Relaxed structures from a DFT study of In on Hf's site near the interface of amorphous HfO2 on amorphous InGaZn4O7

They can include metastable forms and reference structures, such as a clean host or a free molecule. Learned potentials proposed many of the starting structures, and made any amorphous part.

A periodic cell (Ga11Hf39In12O157Zn44, net moment 1 μB), relaxed in r2SCAN:
263
Lattice="11 0 0 0 11 0 0 0 26.5684" pbc="T T T"
O 4.37 8.62 0.169
O 10.947 7.113 0.544
O 2.936 6.486 0.676
In 1.45 2.495 0.839
O 9.716 9.492 0.84
O 6.773 8.965 0.9
Zn 0.174 10.761 1.039
Zn 7.337 7.1 1.099
O 6.17 5.543 1.317
Zn 5.901 1.785 1.411
O 1.283 4.461 1.477
Zn 2.844 8.36 1.475
O 5.154 10.975 1.523
O 1.838 9.943 1.593
In 7.992 10.508 1.563
O 10.852 1.556 2.018
Zn 4.421 6.016 1.967
Zn 3.319 0.054 2.172
Zn 10.168 7.927 2.162
O 7.799 1.431 2.307
O 2.618 1.857 2.473
Zn 5.538 9.135 2.486
O 5.403 3.227 2.577
O 8.899 4.118 2.67
Zn 6.923 4.359 2.689
Ga 9.298 2.353 2.765
O 8.427 7.251 2.77
O 4.25 7.794 2.889
Zn 1.472 5.164 3.219
O 3.452 5.412 3.613
O 0.116 6.5 3.646
O 7.049 9.95 3.565
Zn 0.984 1.833 3.711
In 3.735 3.206 3.73
O 10.256 9.167 3.897
O 3.994 10.584 4.022
In 9.05 5.705 4.109
Zn 5.798 0.232 4.37
Zn 8.205 8.671 4.421
O 9.96 1.877 4.508
O 1.72 3.515 4.45
O 7.095 4.881 4.617
Ga 3.63 7.042 4.6
O 2.193 8.343 4.577
Zn 10.14 10.935 4.696
Ga 0.403 7.952 4.756
O 5.036 2.056 5.026
O 1.262 0.289 5.093
Ga 2.735 10.026 5.164
Zn 6.367 3.362 5.459
O 8.28 7.196 5.659
O 5.049 7.371 5.727
Zn 1.051 4.683 5.922
O 10.053 4.959 5.856
Zn 9.565 3.067 6.093
Zn 6.535 6.141 6.091
O 8.904 10.405 6.094
O 2.377 6.09 6.272
O 6.017 10.845 6.38
Ga 1.179 1.348 6.64
O 0.091 7.937 6.566
O 7.772 2.425 6.728
Zn 5.37 8.985 6.739
Zn 4.679 1.303 6.759
Ga 7.697 0.508 6.924
O 0.454 2.991 6.937
O 5.351 4.497 6.866
O 3.3 9.485 6.877
In 9.469 6.57 7.316
Zn 10.202 9.573 7.345
O 2.856 1.129 7.385
Zn 3.721 5.307 7.469
Zn 2.004 7.669 7.535
O 0.1 0.307 7.721
O 7.624 5.537 7.962
O 6.351 8.343 8.347
In 6.59 3.656 8.402
O 5.238 2.019 8.5
Ga 2.68 10.459 8.453
O 7.72 0.276 8.74
Zn 0.647 3.873 8.729
O 10.654 5.534 8.734
O 9.397 8.394 8.725
O 3.5 6.899 8.847
O 1.472 9.09 8.829
O 2.609 4.149 8.87
Zn 3.326 2.365 9.198
Ga 0.259 0.924 9.459
Zn 4.642 8.355 9.454
Zn 5.792 0.537 9.589
In 6.74 6.456 9.611
O 4.231 10.261 9.559
O 2.068 0.778 9.818
In 7.704 9.34 9.785
O 10.746 2.596 9.896
O 5.348 4.889 10.005
In 10.924 8.925 10.268
Zn 8.299 1.38 10.42
O 7.385 3.131 10.395
In 3.291 5.489 10.435
O 10.118 10.873 10.391
Ga 10.281 5.885 10.473
O 8.431 6.103 10.884
O 6.064 7.996 10.865
O 4.052 2.136 11.043
O 0.553 7.1 11.015
O 6.945 0.003 11.094
Zn 5.584 3.361 11.342
In 3.383 0.026 11.487
O 8.932 8.841 11.478
Zn 8.416 4.261 11.669
O 10.428 4.551 11.766
Zn 10.819 2.627 11.867
O 1.636 9.82 11.864
O 2.287 4.585 12.09
O 3.724 6.895 12.069
Zn 2.086 7.965 12.066
Zn 9.336 10.621 12.214
O 9.107 1.622 12.296
Zn 2.762 2.671 12.49
Zn 8.265 7.372 12.543
O 4.73 9.78 12.529
Ga 5.157 7.983 12.588
Zn 6.381 10.804 12.943
O 5.151 4.025 13.129
Zn 0.552 5.52 13.084
O 1.006 1.814 13.189
O 3.755 0.994 13.445
O 6.509 7.016 13.439
Zn 3.528 5.194 13.546
Zn 1.034 10.818 13.526
O 8.187 4.118 13.592
O 1.363 7.238 13.687
O 6.583 1.624 13.795
O 10.209 10.011 13.822
Ga 8.314 2.289 13.884
O 9.54 6.673 13.861
Zn 6.468 5.058 14.06
O 7.19 9.588 14.247
Zn 10.7 8.157 14.322
O 2.993 3.248 14.473
Zn 4.047 10.344 14.62
Hf 4.859 2.284 14.683
O 10.986 4.361 14.691
O 4.497 8.343 14.681
O 2.086 9.942 14.921
Hf 1.179 2.833 15.128
O 9.376 1.523 15.181
O 3.16 5.923 15.313
Hf 9.293 5.321 15.388
Hf 2.504 7.841 15.354
Hf 8.767 10.342 15.353
Hf 6.509 7.879 15.507
O 7.288 5.933 15.65
O 5.234 3.87 15.941
O 4.772 0.758 16.035
O 0.597 7.76 16.1
O 8.462 8.365 16.095
O 8.264 3.772 16.234
O 7.558 0.473 16.53
O 0.948 1.396 16.456
O 10.298 9.966 16.531
O 1.911 3.683 16.878
Hf 3.526 4.877 17.027
O 5.305 6.549 16.98
O 5.877 9.114 16.99
In 1.351 10.347 17
Hf 8.774 2.054 17.225
O 9.763 6.048 17.2
O 2.889 8.746 17.166
Hf 6.65 4.691 17.392
Hf 10.105 8.076 17.448
Hf 5.865 0.089 17.671
O 10.261 3.545 18.094
Hf 4.463 7.952 18.174
O 7.263 2.848 18.308
O 2.221 0.729 18.392
O 10.127 1.031 18.351
Hf 0.916 2.404 18.419
O 4.892 4.238 18.448
O 3.009 6.265 18.382
O 0.228 9.418 18.697
O 7.637 5.814 18.78
O 8.7 8.656 18.894
O 4.732 9.897 18.945
O 7.477 0.278 19.009
O 5.111 1.506 19.213
Hf 9.536 5.144 19.222
O 2.254 3.778 19.373
O 0.303 6.879 19.363
Hf 9.349 10.593 19.581
O 5.604 7.432 19.827
Hf 4.163 3.241 20.064
Hf 1.83 5.668 20.128
Hf 7.185 1.981 20.319
Hf 7.629 7.698 20.295
O 8.624 3.634 20.374
Hf 1.021 8.747 20.395
O 2.347 10.357 20.443
O 0.591 1.991 20.468
Hf 4.335 10.983 20.537
O 2.713 7.599 20.682
O 10.911 4.692 20.757
O 8.95 1.108 20.871
O 8.958 6.416 20.946
O 5.875 3.418 21.103
O 10.857 10.343 21.079
O 3.329 1.672 21.184
O 3.608 5.063 21.198
O 8.328 9.501 21.283
O 6.135 0.515 21.431
Hf 10.003 2.731 21.546
Hf 4.659 7.357 21.664
Hf 1.553 0.738 21.79
O 4.657 9.448 21.872
O 10.922 7.981 22.075
O 6.666 7.996 22.168
O 1.392 5.933 22.324
Hf 10.199 5.887 22.484
O 7.826 2.52 22.675
O 5.746 5.881 22.658
Hf 6.524 10.044 22.733
Hf 9.825 9.858 22.833
O 10.835 1.17 22.931
O 1.695 9.712 22.934
O 1.745 3.287 22.96
Hf 6.53 4.057 22.968
O 10.29 3.923 23.2
Hf 2.975 4.708 23.15
O 8.267 5.478 23.445
O 3.558 7.244 23.371
Hf 1.533 7.72 23.442
O 4.62 3.479 23.635
O 8.238 10.871 23.566
O 2.343 1.01 23.752
O 8.805 8.256 23.784
Hf 7.079 7.066 24.091
O 5.694 0.573 24.228
Hf 0.535 2.479 24.465
O 10.957 6.713 24.475
O 5.999 8.87 24.519
Hf 7.745 1.51 24.651
O 10.796 9.641 24.679
Hf 4.04 1.883 24.845
Zn 9.126 4.133 24.9
O 2.466 5.659 24.89
Hf 1.83 10.438 24.942
O 7.17 3.575 24.978
O 9.534 2.08 25.099
O 5.579 6.113 25.27
O 2.152 8.426 25.26
Hf 3.896 7.171 25.487
O 2.38 2.897 25.589
Hf 9.841 8.085 25.627
O 10.969 4.099 25.741
O 3.632 0.02 25.756
O 8.183 6.986 25.905
O 0.809 0.853 26.036
Hf 5.531 10.181 26.068
O 7.254 0.397 26.318
Zn 5.891 4.395 26.265
O 5.092 2.595 26.371
Hf 1.082 5.63 26.41

A periodic cell (Ga11Hf39In12O157Zn44, charge +1), relaxed in r2SCAN:
263
Lattice="11 0 0 0 11 0 0 0 26.5684" pbc="T T T"
O 4.359 8.647 0.188
O 10.958 7.14 0.518
O 2.938 6.52 0.682
O 9.725 9.509 0.782
In 1.454 2.491 0.865
O 6.774 8.977 0.892
Zn 7.351 7.114 1.09
Zn 0.196 10.756 1.051
O 6.178 5.561 1.308
Zn 5.904 1.805 1.427
O 1.297 4.466 1.487
Zn 2.856 8.371 1.524
In 8.003 10.517 1.545
O 5.158 10.995 1.521
O 1.845 9.95 1.628
O 10.859 1.556 2.016
Zn 4.429 6.023 1.972
Zn 10.176 7.933 2.147
Zn 3.329 0.061 2.197
O 7.808 1.443 2.278
O 2.625 1.861 2.491
Zn 5.556 9.137 2.497
O 5.395 3.255 2.567
O 8.903 4.126 2.663
Zn 6.926 4.375 2.689
Ga 9.302 2.362 2.761
O 8.437 7.261 2.757
O 4.271 7.796 2.903
Zn 1.476 5.167 3.237
O 3.456 5.417 3.612
O 0.117 6.507 3.631
O 7.066 9.963 3.555
Zn 0.987 1.837 3.727
In 3.743 3.215 3.745
O 10.264 9.173 3.876
O 4.009 10.576 4.03
In 9.055 5.713 4.107
Zn 5.811 0.231 4.378
Zn 8.216 8.681 4.425
O 9.963 1.879 4.501
O 1.725 3.52 4.458
O 7.102 4.882 4.617
Ga 3.636 7.038 4.614
O 2.2 8.341 4.57
Ga 0.407 7.955 4.746
Zn 10.146 10.937 4.691
O 5.049 2.056 5.022
O 1.268 0.287 5.097
Ga 2.74 10.022 5.165
Zn 6.38 3.362 5.465
O 8.288 7.196 5.654
O 5.056 7.365 5.737
Zn 1.055 4.68 5.935
O 10.059 4.958 5.853
Zn 9.568 3.067 6.093
Zn 6.543 6.138 6.096
O 8.909 10.399 6.085
O 2.387 6.085 6.271
O 6.023 10.843 6.383
Ga 1.182 1.342 6.648
O 0.094 7.931 6.555
O 7.779 2.42 6.732
Zn 5.379 8.984 6.736
Zn 4.683 1.306 6.759
Ga 7.707 0.503 6.925
O 0.453 2.984 6.943
O 5.354 4.485 6.871
O 3.305 9.477 6.876
In 9.475 6.561 7.317
Zn 10.207 9.564 7.336
O 2.86 1.123 7.389
Zn 3.725 5.298 7.474
Zn 2.007 7.66 7.53
O 0.1 0.298 7.722
O 7.625 5.527 7.962
O 6.357 8.332 8.345
In 6.592 3.644 8.407
Ga 2.683 10.447 8.449
O 5.24 2.01 8.507
O 7.726 0.267 8.742
Zn 0.639 3.856 8.739
O 10.643 5.515 8.746
O 9.402 8.384 8.716
O 1.476 9.076 8.823
O 2.603 4.136 8.877
O 3.499 6.88 8.852
Zn 3.324 2.352 9.202
Zn 4.642 8.34 9.436
Ga 0.256 0.906 9.463
Zn 5.797 0.518 9.579
In 6.742 6.437 9.614
O 4.235 10.247 9.557
O 2.066 0.757 9.819
In 7.709 9.325 9.774
O 10.746 2.576 9.915
O 5.347 4.874 10.021
In 10.927 8.903 10.257
Zn 8.298 1.369 10.425
O 7.381 3.114 10.41
In 3.285 5.469 10.438
O 10.118 10.85 10.393
Ga 10.281 5.862 10.489
O 8.427 6.076 10.898
O 6.056 7.979 10.857
O 0.552 7.082 11.016
O 4.035 2.124 11.052
O 6.945 10.987 11.095
Zn 5.572 3.34 11.346
In 3.379 0.008 11.476
O 8.923 8.813 11.473
Zn 8.418 4.234 11.681
O 10.429 4.526 11.785
Zn 10.821 2.598 11.884
O 1.636 9.792 11.863
O 2.286 4.556 12.11
O 3.714 6.865 12.085
Zn 2.071 7.934 12.075
Zn 9.313 10.595 12.198
O 9.107 1.599 12.316
Zn 2.752 2.644 12.516
Zn 8.257 7.347 12.543
O 4.71 9.756 12.536
Ga 5.153 7.963 12.557
Zn 6.361 10.8 12.935
Zn 0.581 5.452 13.105
O 0.998 1.778 13.224
O 5.14 3.994 13.153
O 3.773 0.984 13.442
O 6.487 6.997 13.438
Zn 3.529 5.181 13.549
Zn 1.019 10.779 13.507
O 8.194 4.101 13.613
O 1.346 7.199 13.7
O 6.597 1.608 13.828
O 10.188 9.988 13.813
Ga 8.331 2.272 13.909
O 9.517 6.646 13.879
Zn 6.469 5.041 14.055
O 7.152 9.573 14.239
Zn 10.684 8.131 14.299
O 2.962 3.206 14.525
Zn 4.024 10.325 14.601
Hf 4.856 2.271 14.69
O 10.997 4.304 14.722
O 4.468 8.326 14.706
O 2.071 9.917 14.912
O 9.426 1.533 15.215
Hf 1.165 2.748 15.186
O 3.142 5.904 15.313
Hf 8.739 10.345 15.315
Hf 9.294 5.275 15.381
Hf 2.486 7.824 15.35
Hf 6.469 7.86 15.493
O 7.278 5.918 15.654
O 5.216 3.852 15.964
O 4.736 0.744 16.051
O 0.568 7.812 16.107
O 8.424 8.372 16.066
O 8.257 3.75 16.263
O 7.518 0.497 16.47
O 10.236 10.001 16.533
O 1.143 1.326 16.61
O 1.873 3.673 16.916
Hf 3.5 4.844 17.01
O 5.286 6.547 16.984
O 5.859 9.105 16.989
In 1.316 10.271 17.006
O 9.76 6.04 17.195
O 2.861 8.729 17.181
Hf 8.73 2.018 17.253
Hf 6.634 4.705 17.393
Hf 10.011 8.086 17.395
Hf 5.852 0.069 17.634
O 10.297 3.532 18.134
Hf 4.437 7.941 18.18
O 10.136 1.035 18.35
O 7.255 2.891 18.333
O 2.976 6.233 18.375
Hf 0.887 2.364 18.461
O 4.872 4.248 18.463
O 0.133 9.387 18.685
O 2.136 0.362 18.823
O 7.63 5.831 18.783
O 7.504 0.349 18.94
O 8.63 8.663 18.863
O 4.728 9.9 18.949
O 5.104 1.528 19.2
Hf 9.524 5.147 19.226
O 2.245 3.74 19.412
O 0.29 6.881 19.421
Hf 9.332 10.585 19.565
O 5.586 7.428 19.824
Hf 4.164 3.265 20.075
Hf 1.842 5.647 20.121
O 2.235 10.528 20.055
Hf 7.191 2.016 20.308
Hf 7.607 7.693 20.285
O 8.608 3.654 20.378
Hf 0.936 8.665 20.355
Hf 4.38 0.036 20.516
O 0.558 2.006 20.501
O 2.709 7.679 20.607
O 10.902 4.692 20.766
O 8.941 1.11 20.866
O 8.952 6.425 20.94
O 5.869 3.425 21.12
O 10.865 10.356 21.052
O 3.305 1.648 21.18
O 3.611 5.114 21.179
O 8.339 9.497 21.244
O 6.15 0.523 21.399
Hf 9.969 2.748 21.567
Hf 4.644 7.396 21.654
Hf 1.51 0.751 21.809
O 4.603 9.501 21.854
O 10.873 8.011 22.054
O 6.631 8.051 22.161
O 1.392 5.998 22.299
Hf 10.204 5.896 22.476
O 5.744 5.913 22.636
O 7.84 2.552 22.669
O 1.792 9.759 22.734
Hf 9.77 9.881 22.781
Hf 6.467 10.085 22.772
O 10.838 1.203 22.937
O 1.766 3.368 23.005
Hf 6.54 4.094 22.968
O 10.286 3.945 23.211
Hf 3.001 4.792 23.161
O 3.522 7.229 23.339
O 8.26 5.514 23.434
Hf 1.502 7.797 23.408
O 8.209 10.909 23.538
O 4.623 3.529 23.643
O 2.333 1.056 23.733
O 8.761 8.322 23.792
Hf 7.065 7.095 24.087
O 5.677 0.594 24.204
O 10.951 6.744 24.437
Hf 0.544 2.529 24.476
O 5.94 8.883 24.519
O 10.89 9.582 24.541
Hf 7.747 1.54 24.66
Hf 4.044 1.933 24.85
Zn 9.126 4.17 24.914
O 2.475 5.675 24.921
Hf 1.85 10.495 24.908
O 7.179 3.605 24.972
O 9.537 2.099 25.097
O 2.205 8.492 25.191
O 5.571 6.141 25.256
Hf 3.888 7.211 25.487
O 2.375 2.898 25.621
Hf 9.845 8.108 25.6
O 3.626 0.059 25.746
O 10.965 4.127 25.745
O 8.196 6.996 25.886
O 0.807 0.839 26.021
Hf 5.515 10.202 26.09
O 7.256 0.397 26.293
Zn 5.9 4.425 26.265
O 5.121 2.61 26.359
Hf 1.097 5.639 26.437

A periodic cell (Ga11Hf39In12O157Zn44, charge -1), relaxed in r2SCAN:
263
Lattice="11 0 0 0 11 0 0 0 26.5684" pbc="T T T"
O 4.372 8.62 0.202
O 10.961 7.109 0.572
O 2.943 6.485 0.684
In 1.437 2.506 0.832
O 6.777 8.958 0.913
O 9.712 9.487 0.867
Zn 0.167 10.761 1.035
Zn 7.335 7.092 1.108
O 6.163 5.538 1.332
Zn 5.912 1.772 1.403
O 1.296 4.468 1.481
Zn 2.829 8.354 1.481
O 5.151 10.967 1.548
O 1.824 9.936 1.611
In 7.99 10.5 1.587
O 10.845 1.558 2.023
Zn 4.418 6.018 1.975
Zn 3.309 0.051 2.165
Zn 10.167 7.928 2.173
O 7.795 1.42 2.347
O 2.611 1.857 2.465
Zn 5.527 9.123 2.485
O 5.412 3.207 2.585
O 8.898 4.114 2.673
Zn 6.922 4.351 2.69
Ga 9.296 2.349 2.776
O 8.425 7.25 2.779
O 4.24 7.789 2.907
Zn 1.472 5.164 3.221
O 3.451 5.403 3.619
O 7.035 9.939 3.575
Zn 0.984 1.831 3.704
In 3.731 3.2 3.719
O 0.114 6.493 3.659
O 10.25 9.163 3.904
O 3.975 10.592 4.026
In 9.044 5.704 4.109
Zn 5.782 0.233 4.356
Zn 8.202 8.678 4.434
O 9.96 1.876 4.517
O 1.717 3.509 4.451
O 7.091 4.881 4.617
Ga 3.617 7.033 4.613
O 2.184 8.342 4.576
Zn 10.14 10.934 4.699
Ga 0.397 7.949 4.762
O 5.026 2.053 5.022
O 1.248 0.286 5.086
Ga 2.721 10.024 5.163
Zn 6.358 3.358 5.446
O 8.271 7.197 5.659
O 5.037 7.365 5.739
Zn 1.042 4.686 5.914
O 10.043 4.96 5.855
Zn 9.554 3.07 6.095
Zn 6.528 6.138 6.089
O 8.892 10.393 6.084
O 2.371 6.095 6.26
O 6 10.841 6.373
Ga 1.166 1.355 6.627
O 0.085 7.942 6.569
O 7.759 2.423 6.712
Zn 5.351 8.984 6.744
Zn 4.663 1.301 6.751
O 5.331 4.491 6.849
Ga 7.684 0.506 6.902
O 0.447 2.999 6.931
O 3.281 9.477 6.877
In 9.456 6.577 7.312
O 2.841 1.122 7.366
Zn 10.194 9.578 7.354
Zn 3.712 5.315 7.466
Zn 1.996 7.677 7.536
O 0.081 0.32 7.705
O 7.605 5.541 7.942
In 6.558 3.662 8.391
O 6.332 8.351 8.351
Ga 2.663 10.462 8.448
O 5.211 2.016 8.495
O 7.712 0.277 8.715
Zn 0.65 3.888 8.72
O 10.659 5.552 8.713
O 9.387 8.393 8.723
O 3.488 6.911 8.84
O 1.451 9.098 8.829
O 2.608 4.159 8.854
Zn 3.309 2.372 9.204
Ga 0.249 0.937 9.446
Zn 4.63 8.361 9.484
Zn 5.77 0.525 9.565
In 6.716 6.465 9.591
O 4.209 10.262 9.552
O 2.059 0.788 9.8
In 7.697 9.342 9.785
O 10.763 2.615 9.883
O 5.33 4.895 9.98
In 10.913 8.935 10.282
Zn 8.263 1.382 10.365
O 7.358 3.144 10.359
In 3.283 5.499 10.43
Ga 10.264 5.91 10.445
O 10.11 10.873 10.358
O 8.417 6.137 10.846
O 6.066 7.992 10.874
O 0.545 7.105 11.02
O 4.014 2.158 11.057
O 6.919 10.992 11.056
Zn 5.57 3.361 11.344
In 3.364 0.046 11.492
O 8.922 8.868 11.476
Zn 8.391 4.297 11.619
O 10.402 4.577 11.732
Zn 10.804 2.662 11.858
O 1.609 9.865 11.872
O 3.715 6.922 12.034
Zn 2.109 8.025 12.049
O 2.257 4.615 12.069
O 9.081 1.646 12.179
Zn 9.365 10.658 12.203
Zn 2.712 2.686 12.501
Zn 8.232 7.398 12.531
O 4.709 9.777 12.493
Ga 5.145 7.987 12.608
Zn 6.359 10.778 12.907
Zn 0.547 5.608 13.002
O 5.129 4.077 13.094
O 0.956 1.885 13.229
O 3.674 0.964 13.456
O 8.145 4.125 13.526
Zn 3.51 5.197 13.534
O 6.494 7.018 13.461
O 6.466 1.657 13.595
Zn 1.031 10.88 13.567
Ga 8.199 2.289 13.726
O 1.384 7.3 13.659
O 9.528 6.711 13.816
O 10.223 10.006 13.792
Zn 6.449 5.043 14.087
O 7.15 9.595 14.245
Zn 10.711 8.175 14.294
O 3.02 3.26 14.441
Hf 4.828 2.283 14.648
O 0.022 4.53 14.648
O 4.477 8.365 14.664
Zn 4.048 10.36 14.653
O 9.149 1.364 14.945
O 2.068 10.002 14.981
Hf 1.141 3.022 15.151
O 3.131 5.927 15.294
Hf 8.745 10.297 15.323
Hf 9.288 5.408 15.395
Hf 2.496 7.849 15.359
Hf 6.481 7.841 15.539
O 7.283 5.894 15.678
O 5.302 3.865 15.896
O 4.886 0.759 15.985
O 0.583 7.727 16.072
O 8.469 8.313 16.083
O 8.404 3.744 16.158
O 0.186 1.887 16.404
O 10.334 9.983 16.498
O 7.722 0.385 16.681
O 2.029 3.678 16.873
O 5.236 6.606 16.902
Hf 9.086 2.013 17.024
Hf 3.62 4.921 17.018
O 5.905 9.117 17.003
In 1.361 10.368 17.049
O 9.775 6.069 17.214
O 2.871 8.709 17.179
Hf 6.757 4.489 17.397
Hf 10.116 8.09 17.438
Hf 5.939 0.092 17.689
O 2.151 0.914 18.052
O 7.401 2.699 18.221
O 10.257 3.586 18.195
Hf 4.468 7.966 18.182
Hf 0.959 2.406 18.443
O 4.959 4.183 18.424
O 3.066 6.242 18.423
O 10.098 1 18.477
O 7.634 5.69 18.742
O 0.248 9.389 18.703
O 8.723 8.611 18.914
O 4.689 9.923 18.908
O 7.388 0.115 19.157
O 5.14 1.51 19.213
Hf 9.547 5.137 19.238
O 2.277 3.781 19.413
O 0.329 6.848 19.39
Hf 9.322 10.57 19.617
O 5.633 7.443 19.836
Hf 4.183 3.225 20.062
Hf 1.845 5.659 20.152
Hf 7.199 1.95 20.261
Hf 7.641 7.723 20.345
O 8.596 3.617 20.421
Hf 1.036 8.746 20.416
O 0.593 1.986 20.513
O 2.362 10.318 20.52
Hf 4.339 10.967 20.536
O 2.724 7.58 20.712
O 10.896 4.688 20.811
O 8.921 1.083 20.918
O 8.934 6.407 20.975
O 5.9 3.382 21.109
O 10.852 10.32 21.102
O 3.333 1.663 21.161
O 3.648 5.062 21.22
O 8.335 9.477 21.336
O 6.111 0.534 21.479
Hf 9.983 2.71 21.563
Hf 4.671 7.332 21.671
Hf 1.558 0.725 21.789
O 4.675 9.43 21.866
O 10.934 7.95 22.102
O 6.663 7.991 22.209
O 1.417 5.909 22.348
Hf 10.208 5.866 22.488
O 5.77 5.861 22.679
O 7.87 2.506 22.754
Hf 6.513 10.057 22.756
Hf 9.845 9.85 22.873
O 10.842 1.136 22.967
O 1.776 3.27 22.976
Hf 6.556 4.028 22.966
O 1.656 9.687 22.986
O 10.31 3.895 23.23
Hf 3.003 4.689 23.162
O 3.586 7.256 23.388
O 8.288 5.46 23.469
Hf 1.551 7.692 23.461
O 4.647 3.455 23.644
O 8.243 10.845 23.61
O 2.366 0.985 23.758
O 8.824 8.231 23.812
Hf 7.09 7.049 24.103
O 5.702 0.551 24.261
Hf 0.545 2.471 24.466
O 10.982 6.695 24.514
O 5.989 8.85 24.552
Hf 7.769 1.506 24.677
O 10.78 9.648 24.74
Hf 4.042 1.867 24.852
Zn 9.137 4.122 24.92
O 2.495 5.66 24.897
O 7.178 3.57 25.011
Hf 1.828 10.424 24.958
O 9.55 2.068 25.148
O 5.588 6.106 25.292
O 2.158 8.414 25.284
Hf 3.919 7.18 25.497
O 2.39 2.891 25.589
Hf 9.848 8.068 25.649
O 3.634 0.009 25.779
O 10.989 4.087 25.766
O 8.19 6.968 25.929
O 0.821 0.854 26.053
Hf 5.535 10.177 26.084
Zn 5.888 4.385 26.273
O 7.241 0.411 26.363
O 5.081 2.59 26.386
Hf 1.096 5.637 26.405
